Computed values

Calculations on the (11-20) surface plane of manganese monoantimonide (MnSb) [P63/mmc] (8.0-Å-thick slab) with DFT (PBE) yield an E_vac − EF of 4.13 eV.
With DFT (PBEsol), we obtain for the (010) surface of CoFe [Cmmm] (8.0 Å film) an E_vac − EF of 5.05 eV.
With DFT (PBEsol), we obtain for the (001) surface of Ni3Sn4 [C2/m] (5.0 Å film) an E_vac − EF of 4.42 eV.
With DFT-LDA, we obtain for the (100) surface of ZrGeTe [P4/nmm] (3.9 Å film) an E_vac − EF of 4.68 eV.
Calculations on a 2D sheet of ordered Sn1.5Ge1.5H (Cl substitution at the outermost H sites) with DFT (PBE) yield an E_vac − EF of 5.77 eV.
Calculations on the (10-10) surface plane of tantalum(III) nitride (TaN) [P63/mmc] (5.0-Å-thick slab) with DFT (PBE) yield an E_vac − EF of 4.48 eV. In experiments on TaN (phase not stated), the work function is 4.3 eV (film, approximate, gate metal).
With DFT (PBEsol), we obtain for a (110) thin film of germanium(IV) selenide (GeSe2) (around 7 angstroms thick, outermost selenium swapped out for sulfur) an E_vac − EF of 4.89 eV.
Calculations on a (100) film of Te (about 11 Å thick) with r2SCAN+D3(BJ)+SOC yield an E_vac − EF of 4.81 eV.
With DFT (PBE), we obtain for the (001) C54 titanium disilicide surface [Fddd] (6.4-Å-thick slab) an E_vac − EF of 3.77 eV. When TiSi2 (Fddd) is measured, the work function is 3.95 eV.
Calculations on the (100) surface of Ni2GeSi [P21] (9.2 Å film) with DFT-LDA yield an E_vac − EF of 4.73 eV.
With r2SCAN meta-GGA, we obtain for the (11-20) Ti3AlN4 surface [P3m1] (6.4-Å-thick slab) an E_vac − EF of 3.47 eV.
With WC, we obtain for the (11-20) ordered AlP0.5Sb0.5 surface [R3m] (6.2-Å-thick slab) an E_vac − EF of 5.21 eV.
With DFT (PBEsol), we obtain for the (110) NiCuSe2S2 surface [P2/m] (11.6-Å-thick slab) an E_vac − EF of 5.01 eV.
With r2SCAN meta-GGA, we obtain for the (001) surface of CoWP [Pnma] (10.0 Å film) an E_vac − EF of 4.32 eV.
Calculations on the (100) SnCuO2 surface [P4/nmm] (7.7-Å-thick slab) with DFT (PBEsol) yield an E_vac − EF of 4.63 eV.
With DFT-LDA, we obtain for the (001) surface of MoAlB MAB phase [Cmcm] (7.7 Å film) (remark: doubtful: the k-mesh, or the interpolation on it, may be too coarse) an E_vac − EF of 4.63 eV.
With DFT (PBE), we obtain for the (110) BeFeNiSi surface [F-43m] (9.5-Å-thick slab) (remark: doubtful) an E_vac − EF of 4.94 eV.
With DFT-LDA, we obtain for the (110) TiAu2 surface [I4/mmm] (12.1-Å-thick slab) an E_vac − EF of 4.99 eV.
Calculations on the (100) ordered MgSn0.5Si0.5N2 surface [I-4] (7.1-Å-thick slab) with optB88-vdW yield an E_vac − EF of 5.31 eV.
Calculations on the (11-20) RbCd4As3 surface [R-3m] (6.7-Å-thick slab) with DFT (PBEsol) yield an E_vac − EF of 4.25 eV.
With PBE+rVV10L, we obtain for the (100) VIr3 surface [I4/mmm] (9.5-Å-thick slab) an E_vac − EF of 5.07 eV.
With DFT (PBEsol), we obtain for the (11-20) ordered Zr0.5Ti0.5N surface [P-6m2] (6.1-Å-thick slab) an E_vac − EF of 3.60 eV.
With DFT (PBEsol), we obtain for the (11-20) RuCuAl4 surface [R-3m] (4.1-Å-thick slab) an E_vac − EF of 4.40 eV.
With DFT-LDA, we obtain for a (010) thin film of calcium diantimonide (CaSb2) (around 9 angstroms thick, outermost calcium swapped out for barium) an E_vac − EF of 2.99 eV.
With DFT (PBEsol), we obtain for the (100) surface plane of zirconium silicon sulfide (ZrSiS) [P4/nmm] (16.0-Å-thick slab) an E_vac − EF of 4.60 eV.
Calculations on the (100) Al2Cu surface [C2/m] (6.7-Å-thick slab) with r2SCAN meta-GGA yield an E_vac − EF of 4.27 eV.
Calculations on P at a substitutional site (PC) in a sheet of carbon (C) (2.08% P-doped) with DFT (PBEsol) (remark: doubtful) yield an E_vac − EF of 4.34 eV.
With DFT (PBEsol), we obtain for the (100) surface of Ge3C [P-4m2] (9.1 Å film) an E_vac − EF of 4.60 eV.
With DFT (PBE), we obtain for the (010) Ag2PdO2 surface [Immm] (6.8-Å-thick slab) an E_vac − EF of 5.01 eV.
With DFT-LDA, we obtain for the (10-10) Mg2ZnO3 surface [P-3m1] (10.3-Å-thick slab) an E_vac − EF of 4.19 eV.
Calculations on the (110) surface of CsCl-type RuSi [Pm-3m] (8.3 Å film) with DFT (PBE) yield an E_vac − EF of 4.88 eV.
Calculations on the (001) surface of Pt2Al9 [P21/c] (13.2 Å film) with DFT (PBEsol) yield an E_vac − EF of 4.42 eV.